Computed values

* rock-salt lead sulfide, Pb-site Sn: r²SCAN+rVV10 with HSE06 band edges (remark: a charge may not be stable; this method missed its lab check) highest thermodynamically stable charge state 2 e, lowest stable charge state q 0.00 e
* rutile TiO2 (P42/mnm), interstitial N: r²SCAN with HSE06 band edges (remark: a lower state may be missing; a further charge may be stable) highest thermodynamically stable charge state 3 e, lowest stable charge state q -3 e